DFT results

Compound  System  Theory  Remark  Energy of the proposed path's top relative to the gas-phase reactant [eV]
reaction Cu(hfac)(cod)* → Cu(cod)* + hfac* on Al-terminated θ-CuAl2(001) precovered with 1.6 CH3CH(CH2)CH3 per nm²  1.83 nm² cell, cod: 1,5-cyclooctadiene, hfac: hexafluoroacetylacetonate  rev-vdW-DF2  this method missed its lab check on clean surfaces' barriers; the layer has a lower arrangement that the search missed; the layer rearranges into a lower form than its reference; no saddle was found on the path  -3.41
the reaction AlClI2* → AlI2* + Cl* on Al/Co-terminated CoAl(110) precovered with 6.6 Cl per nm²  0.91 nm² cell  rev-vdW-DF2  this method missed its lab check on clean surfaces' barriers; the program warned about an electronic state; the layer rearranges into a higher form than its reference, and a lower one may exist; any barrier to entering the layer is left out; no saddle was found on the path  -0.37
the reaction Si3H8* → SiH3SiHSiH3* + H* on Si-terminated NbSi2(10-12) precovered with 6.5 Br per nm²  1.53 nm² cell  r2SCAN+rVV10//rev-vdW-DF2  the same calculation in rev-vdW-DF2 missed its lab check on clean surfaces' barriers; the surface itself rearranges; the layer rearranges into a higher form than its reference, and a lower one may exist; the barrier may be far too high, as the top wasn't joined to the reactant; getting through the layer probably has a higher barrier; no saddle, as the path falls straight to the products  0.71